Calculated properties

1. Ti₃Zr₂Hf₂N₇ in R3m, No. 160, +0.75% biaxial strain in the (0001) plane: DFT (LDA) perpendicular strain ε_⊥ along the (0001) normal -0.627 %
2. dhcp Al, +2% biaxial strain in the (0001) plane: DFT (PBE) perpendicular strain ε_⊥ along the (0001) normal -1.391 %
3. Zn₆PrLaSi₄ in P6/mmm, No. 191, +1.2% biaxial strain in the (0001) plane: DFT (PBEsol) perpendicular strain ε_⊥ along the (0001) normal -1.025 %
4. Ge3Si in P3m1, -0.75% biaxial strain in the (0001) plane: DFT (PBEsol) perpendicular strain ε_⊥ along the (0001) normal 0.274 %